wurtzite aluminium nitride (P63mc), V_Al–Si_Al complex, charge -1, spin 1/2, about C1 symmetry, nucleus: N with 4 Al at 1.88 to 1.90 Å, 2.9 Å from the atom with the most spin
functional: hybrid DFT (HSE06)
nitrogen-14 hyperfine interaction tensor eigenvalue closest to zero: 2.11 MHz
¹⁴N A-tensor eigenvalue of intermediate magnitude: 2.12 MHz
¹⁴N HFC tensor principal value of greatest magnitude: 7.72 MHz
core-polarization contribution to the ¹⁴N isotropic hyperfine coupling constant: -1.67 MHz

wurtzite gallium mononitride, Mo_Ga, charge +1, spin 1, about C3v symmetry, nucleus: N with 4 Ga at 1.94 to 1.95 Å, 4.98 Å from the atom with the most spin, mean of 3 alike
functional: hybrid DFT (HSE06)
nitrogen-14 hyperfine interaction tensor eigenvalue closest to zero: 0.54 MHz
¹⁴N A-tensor eigenvalue of intermediate magnitude: 0.55 MHz
¹⁴N HFC tensor principal value of greatest magnitude: 0.88 MHz
core-polarization contribution to the ¹⁴N isotropic hyperfine coupling constant: -0.06 MHz